## SiO$_{2}$(101) (α-cristobalite, 4.9 Cl/nm²), etch step (*O)3SiCl + HCl(g) + H2O(g) → (*O)2SiCl2 + *OH + H2O(g) (HCl breaking the Si-O back bond, with H2O as the proton's relay), computational cell spanning 1.63 nm² in the surface plane
transition-state theory on r2SCAN+rVV10 results
remark: this method missed its lab check on barriers; the products lie above the transition state
log10 of the rate constant in s⁻¹ for passage from the adsorbed state through the TS at 25 °C: -16.4
log10 of the rate constant in s⁻¹ for passage from the adsorbed state through the TS at 250 °C: -4.8
log10 of the rate constant in s⁻¹ for passage from the adsorbed state through the TS at 600 °C: 1.3

## otherwise clean silicon (001)-(2×1) surface, reaction CH2* → CH* + H* (decomposition of an adsorbed fragment; the group's H moves to a surface Si atom that is two bonds from its site) bridging the two atoms of one dimer (Si and Si), cell cross-section 2.36 nm² parallel to the surface
transition-state theory on rev-vdW-DF2//r2SCAN+rVV10 results
remark: r2SCAN+rVV10 missed its lab check on barriers
base-10 logarithm of the barrier-crossing rate constant in s⁻¹ at 400 °C: -1.1
base-10 logarithm of the barrier-crossing rate constant in s⁻¹ at 600 °C: 2.2
base-10 logarithm of the barrier-crossing rate constant in s⁻¹ at 800 °C: 4.3
base-10 logarithm of the barrier-crossing rate constant in s⁻¹ at 1000 °C: 5.7